Computed values

elementary step CHCC* + * → CH* + C2* on tetragonal MoSi<sub>2</sub>(112) with Si termination | r2SCAN+rVV10//rev-vdW-DF2 (remark: the same calculation in rev-vdW-DF2 missed its lab check; the surface itself rearranges; a much lower path may exist) | activation energy (E<sub>a</sub>) relative to the adsorbed reactant state 2.21 eV
the reaction Ru(acac)(CO)* → Ru(CO)* + acac* on Ru/Si-terminated CsCl-type RuSi(110), acac: acetylacetonate | r2SCAN+rVV10//rev-vdW-DF2 (remark: the same calculation in rev-vdW-DF2 missed its lab check) | activation energy (E<sub>a</sub>) relative to the adsorbed reactant state 1.30 eV